Calculated properties

Sb1 Ta1 Ti1 (space group P4/nmm) | PBEsol | lowest zone-center optical phonon frequency (negative if imaginary): 42.08 cm-1
C1 Si1 (space group Imm2), at 10 gigapascals | PBEsol | lowest zone-center optical phonon frequency (negative if imaginary): 227.7 cm-1 | κ$_{l}$,avg (300 K): 243.8 W/m-K | average lattice thermal conductivity of the isotopically pure crystal at 300 K: 265.5 W/m-K [lab value: C1 Si1 (4H, P63mc) at ambient pressure: thermal conductivity 4.9 W/(cm K) (298 K, high purity)]